With N12, we obtain for the (100) surface plane of NpFe₂Si₂ in I4/mmm (7.8 Å thin film) (remark: doubtful) a density of states within about 0.2 eV of the Fermi level of 1.705 states/eV per atom, a spin polarisation near the Fermi level of 70.78 % and a largest spin moment on one atom of 3.700 μB.
Calculations on a neutral B vacancy (site 2 of 2) in YbAl3B4O12 in R32 (40-atom cell) with r²SCAN (remark: 4f levels left out; 4f moments left out) yield a net spin moment of the cell of 3 μB and a largest spin moment on one atom of 0.802 μB.
With r²SCAN+D3(BJ)-ATM, we obtain for the (110) surface plane of Cs₂Sb in Pnma (8.8 Å thin film) a surface energy of 0.33 J/m².
With r²SCAN, we obtain for the (100) surface plane of BeCd₃S₄ in I-42m (8.4 Å thin film) a surface energy of 1.17 J/m².
With PBEsol, we obtain for a neutral P vacancy (site 2 of 6) in GaAl6P6As in R3m (42-atom cell, from the pure elements) a formation energy of 3.54 eV.
Calculations on a Pb substitutional on Al (PbAl) in Ba₂Mg₃Al in R-3m (1 out of 4) with PBEsol yield a substitution energy of -1.00 eV.
Calculations on Sc₃InN₄ in I4/mmm with HSE06 yield a theoretical widest gap near the Fermi level of 1.619 eV and a theoretical gap between filled and empty levels of 1.619 eV.
Calculations on the (10-10) surface plane of IrAlF₆ in R-3 (7.1 Å thin film) with r²SCAN+rVV10 yield a surface energy of 1.56 J/m².
With HSE06, we obtain for CdHg₂ZnS₄ in P3m1 a theoretical band gap of 1.13 eV.
With HSE12s, we obtain for the (100) surface plane of trititanium aluminide in I4/mmm (3.9 Å thin film) a work function of 3.56 eV.
Calculations on the neutral Al vacancy (VAl) (site 1 of 5) in Al₅P₄As in Cm (supercell of 50 atoms) with r²SCAN+D4 (remark: doubtful: the run may have ended in a false, metastable or unconverged electronic or spin state) yield a net spin moment of the cell of 1 μB and a largest spin moment on one atom of 0.347 μB.
Calculations on a neutral Zn antisite on the Ni site (ZnNi) (site 1 of 2) in Ni₄ZnO₅ in C2/m (30-atom supercell, elemental reference states) with HSE06 (remark: not the ground state; doubtful: it includes the strain energy of another functional's geometry) yield a formation energy of 0.10 eV.
Calculations on a Ti substitutional on Nb (TiNb) in Ba₂BiNbO₆ in I4/m (1 out of 4) with PBEsol yield a substitution energy of 0.66 eV.
Calculations on LaCuO₃ in Ama2 with r²SCAN yield a theoretical widest gap near the Fermi level of 1.253 eV and a theoretical gap between filled and empty levels of 1.253 eV.
Calculations on a Sb substitutional on W (SbW) (site 1 of 3) in TaW₃S₅Se₃ in P3m1 (1 out of 9) with HSEsol yield a density of states within about 0.4 eV of the Fermi level of 0.220 states/eV per atom.
Calculations on Sn substituting for Ca in CaGeO3 perovskite in Pnma (1 in 8) with r²SCAN+SOC yield a substitution energy of 6.03 eV.
Calculations on the (110) surface of ZrMoO4 in I41/amd (7.0 Å film) with HISS yield a largest spin moment on one atom of 1.380 μB.
Calculations on the neutral P vacancy (VP) (site 6 of 6) in GaB₂P₃ in P3m1 (48-atom supercell, elemental reference states) with rev-vdW-DF2 (remark: doubtful: it includes the strain energy of another functional's geometry) yield a formation energy of 4.74 eV.
Calculations on the (11-20) surface plane of ZrPdAg in P6₃/mmc (4.7 Å thin film) with HSE03 yield a density of states within about 0.2 eV of the Fermi level of 0.722 states/eV per atom.
With r²SCAN+rVV10, we obtain for a two-dimensional (2D) nanosheet of Ti₂MnTe₆ in C2/m (2 layers thick) a work function of 5.04 eV.
Calculations on a neutral K interstitial in KGeF3 in P21/m (30-atom cell) with vdW-DF-C09 yield a net spin moment of the cell of 0.999 μB and a largest spin moment on one atom of 0.179 μB.
With EAM (force field), we obtain for ZrTi₃Pt₄Pd₈ in I4/mmm a volume of 15.9 Å³ per atom.
Calculations on Fe2P2O7 in C2/m with r²SCAN+rVV10 yield a largest spin moment on one atom of 3.692 μB.
Calculations on Mn2PtNi9 in P-3m1 with SevenNet-0 (machine-learned potential) yield a lowest optical phonon at the zone centre (negative if imaginary) of 83.36 cm⁻¹.
Calculations on a Pb substitutional on Al (PbAl) (site 2 of 2) in La₅InAl₄ in P4/mmm (1 out of 16) with r²SCAN yield a density of states within about 0.4 eV of the Fermi level of 0.493 states/eV per atom.
Calculations on GeSb₄Se₇ in P-3m1 with HSEsol yield a theoretical widest gap near the Fermi level of 0.341 eV and a theoretical gap between filled and empty levels of 0.341 eV.
With LDA, we obtain for the (100) surface of FeSb2O6 in P42/mnm (4.7 Å film) a theoretical band gap of 0.00 eV.
With optPBE-vdW, we obtain for Mn₆Fe₄CoGe in Amm2 (remark: doubtful: it includes the strain energy of another functional's geometry) an energy of mixing from Mn6Co5Ge and Mn6Fe5Ge in the Cmmm structure of 14.12 meV/atom.
With PBEsol, we obtain for the neutral Ir vacancy (VIr) in Mg₃Ir₂RhSn₃ in P-62m (27-atom supercell, elemental reference states) a formation energy of 1.25 eV.
Calculations on a Hf substitutional on Sc (HfSc) in Sc₂PdAu in P4/mmm (1 out of 16) with PBEsol yield a substitution energy of 0.65 eV.
Calculations on the neutral Mg vacancy (VMg) (next to 3 S and 1 Se) in Mg₂Cd₂S₃Se in R3m (supercell of 32 atoms) with r²SCAN yield a mean outward shift of the defect site's first shell of neighbours of 0.087 Å and a largest shift of a host atom of 0.279 Å.
Calculations on the (10-11) surface plane of Eu₂O₂S in P-3m1 (11.9 Å thin film) with r²SCAN yield a work function of 2.63 eV.